Calculated properties

Sb4S3SeTe2 [R3m] / rVV10 (remark: doubtful: the gap is so narrow that the bands may be inverted) / CBM effective mass 0.29 m_0